Computed values

* tetragonal Fe2 Si1 Zn1 (P4/mmm), +4.5% uniaxial deformation along [001]: PBEsol mean transverse strain -1.474 %
* tetragonal La1 O8 Ta2 Y1 (I-4): HSE06 energy of formation -3.39 eV/atom
* monoclinic Cd1 Sn5 Te6 (C2/m), +1% uniaxial deformation along [010]: r2SCAN lattice constant a 7.720 Å, lattice constant b 13.54 Å, lattice constant c 7.726 Å, density 6.425 g/cm³, mean distance to the nearest neighbour 3.125 Å, shortest distance from Te to its first shell of neighbours 3.088 Å
* hexagonal As1 C2 Ga1 Mn4 (P-6m2), ferromagnetically ordered: BEEF-vdW volume 11.4 Å³/atom
* V3Mo2Cr4 (P-3m1), at 15 GPa: MACE-MPA-0 (machine-learned potential) volume 12.5 Å³/atom
* orthorhombic Ag2 Ge1 O4 Pb1 (I222), P = 8 GPa: HSE06 calculated smallest direct gap 2.593 eV, hole mass (harmonic mean over directions) 0.822 m_e
* alpha-SrSiO3 (C2/c), -1% biaxial strain in the (010) plane: r2SCAN+D4 calculated band gap 5.34 eV
* trigonal Co1 Cu2 (P-3m1), ε_biax = -1.5% in the (0001) plane: LDA calculated band gap 0.00 eV